First-principles data

Within r2SCAN+rVV10, Sr-doped polar orthorhombic HfO2 (Pca2₁) with Sr on 6.25% of cation sites and charge-compensating vacancies on 3.12% of O sites (ε_xx = ε_yy = +2% referred to the polar phase's (111) plane, this phase's own lowest-energy orientation, one SQS realization, Hf30Sr2O62) (remark: the best-oriented polar phase is strongly distorted) is found to have an average Bader charge of Sr of 1.60 e, an average Bader charge of Hf of 2.72 e and an average Bader charge of O of -1.37 e.

Sr-doped polar orthorhombic HfO2 (Pca2₁) with Sr on 3.12% of cation sites and charge-compensating vacancies on 1.56% of O sites (ε_xx = ε_yy = +2% referred to the polar phase's (001) plane, this phase's own lowest-energy orientation, one SQS realization, Hf31SrO63) was studied in r2SCAN+rVV10, where its average Bader charge of Sr equals 1.59 e, its average Bader charge of Hf equals 2.73 e and its average Bader charge of O equals -1.37 e.

antipolar orthorhombic (Pbca) Hf0.5Zr0.5O2 with Sr on 3.12% of the cation sites and compensating vacancies on 1.56% of the O sites (clamped to the polar phase's (111) plane at +1% biaxial strain, in its own lowest orientation, one quasi-random Zr16Hf15SrO63 cell) was studied in r2SCAN+rVV10, where its average Bader charge of Sr equals 1.60 e, its average Bader charge of Hf equals 2.73 e, its average Bader charge of Zr equals 2.69 e and its average Bader charge of O equals -1.36 e.